DFT results

r2SCAN+rVV10 gives Sb-121 Mossbauer data on InRb2Sb2 [C2/m] a mean IS (vs. InSb) of -0.24 mm/s.
r2SCAN+rVV10 predicts that the 121Sb Mössbauer spectrum of SbSe2 [R-3m] has a mean IS (vs. InSb) of -3.86 mm/s.
DFT-r2SCAN gives Sb-121 Mossbauer data on Au8Sb6Sn [P-1] a mean IS (vs. InSb) of -1.70 mm/s.
r2SCAN+rVV10 gives Sb-121 Mossbauer data on IrS6Sb3 [P21/m] a mean IS (vs. InSb) of -5.73 mm/s.